DFT results

Q: What does DFT-r2SCAN give for CdZnSi2P4 in I-4?
A: The lattice thermal conductivity along the a axis at room temperature from the Boltzmann transport equation with r2SCAN is 15.60 W/mK, the r2SCAN lattice thermal conductivity κL in the b direction at room temperature from the phonon Boltzmann equation is 15.60 W/mK, the phonon thermal conductivity along the c axis at room temperature from r2SCAN Boltzmann transport calculations is 14.79 W/mK, the r2SCAN BTE mean free path Λ50 at 50% thermal conductivity accumulation at room temperature is 457.1 nm, the isotopically pure average lattice thermal conductivity at room temperature (r2SCAN, BTE) is 15.85 W/mK and the τ_4ph⁻¹/τ_tot⁻¹ for heat-carrying modes (r2SCAN-BTE, T = 300 K) is 7.4 %.